{"compound": "Ru2PtNi", "space_group": "R3m", "method": "SevenNet-0 (machine-learned potential)", "energy of formation [eV/atom]": 0.08}
{"compound": "W2CoPt", "space_group": "I4/mmm", "method": "r2SCAN", "calculated band gap [eV]": 0.00}
{"compound": "YNbO4", "space_group": "P2/c", "system": "neutral Nb-on-Y antisite, 24-atom supercell, referenced to the pure elements", "method": "WC", "remark": "doubtful: it includes the strain energy of another functional's geometry", "defect formation energy [eV]": 5.39}
{"compound": "4H-CdBr2", "method": "r²SCAN+D3(BJ)", "volume [Å³/atom]": 29.0}
{"compound": "V3CoNi2", "space_group": "P4/mmm", "method": "PBEsol", "density of states within about 0.2 eV of the Fermi level [states/eV per atom]": 0.979, "shear modulus (Hill average) [GPa]": 85.66, "Young's modulus (Hill average) [GPa]": 229.0, "elastic constant C11 [GPa]": 404.7, "elastic constant C12 [GPa]": 115.0, "elastic constant C13 [GPa]": 171.5}
{"compound": "Ba3Ag4Sn2", "space_group": "C2/m", "method": "r2SCAN", "bulk modulus [GPa]": 38}
{"compound": "CsBr(11-20) surface", "space_group": "P63/mmc", "system": "12.4 Å thick", "method": "rMS-RPBEl", "electron affinity [eV]": 0.88}
{"compound": "GaAl4AsSb4", "space_group": "R3m", "system": "(11-20) surface, 4.3 Å film", "method": "HSE06", "remark": "doubtful: it includes the strain energy of another functional's geometry", "surface energy [J/m2]": 0.49}
{"compound": "MgLaPd2Zn", "space_group": "I-4m2", "system": "neutral Mg-on-Zn antisite, 25-atom cell, from the pure elements", "method": "PBEsol", "defect formation energy [eV]": 0.07}
{"compound": "Ti2CoZn(110) surface", "space_group": "P4/mmm", "system": "10.6 Å thick", "method": "PBEsol", "density of states within about 0.2 eV of the Fermi level [states/eV per atom]": 0.986, "spin polarisation near the Fermi level [%]": 20.79, "largest spin moment on one atom [μB]": 0.818}
{"compound": "AgCr4AlS8", "space_group": "F-43m", "system": "neutral Al-on-Cr antisite, 28 atoms/cell", "method": "SCAN+rVV10", "remark": "not the ground state", "net spin moment of the cell [μB]": 21, "largest spin moment on one atom [μB]": 3.003}
{"compound": "In4AlP3Sb2", "space_group": "I-4m2", "system": "substitutional Te on the Sb site, 1 of 6 replaced", "method": "r2SCAN", "substitution energy [eV]": 0.47}